First-principles data

crystal  space group  case  method  remark  result
gaseous S(NMe2)2  -  name: bis(dimethylamido)sulfur  CCSD(T)//ωB97X-D3(BJ)  not checked against measurements  vertical ionization energy 8.21 eV; AIE 7.31 eV
rutile TiO2  P42/mnm  Al on Ti's site next to Mg on Ti's site, charge 0, spin 1/2, about C1 symmetry, nucleus: Ti with 6 O at 1.79 to 2.23 Å, 2.23 Å from the atom with the most spin  DFT-HSE06  a lower, rearranged state exists  ⁴⁷Ti principal hyperfine coupling constant (smallest in magnitude) 0.63 MHz; principal value of A(⁴⁷Ti) with the second-largest magnitude 0.93 MHz; largest-magnitude principal value of the ⁴⁷Ti hyperfine tensor 1.04 MHz; core-polarization (CP) term of the ⁴⁷Ti contact hyperfine interaction -0.24 MHz
near-interface Si vacancy with added H at Si4O5N2 on Si(001)  -  located in Si, interface 1 at a distance of 1.0 Å  DFT-HSE06  one site in one model; the passivant doesn't stay bonded at the defect; this method missed its lab check  isotropic HFCC (29Si) of the atom with the largest spin population, charge state +2 -197.5 MHz
adsorbate-free Ta (110) facet  -  Cl atom (bonded to 3 Ta of the surface; one of 2 alike) of reacted SiH2Cl2 (split into SiH (on Ta), H (on Ta) and 2 × Cl (on Ta)), surface coverage 0.81 nm⁻²  RPBE ΔSCF on r²SCAN+rVV10 geometries  its lab check passed, but had no case like this; other products may be lower  Cl 2p3/2 BE (vs. E_F, one-point calibration to experiment) 199.52 eV